First-principles data

Compound & Space group & Theory & Energy of formation [eV per atom] \\
\hline
Cs3AuI2 & I4/mmm & r2SCAN+rVV10 & -1.2 \\
SrHfP2 & R-3m & r2SCAN meta-GGA & -1.4 \\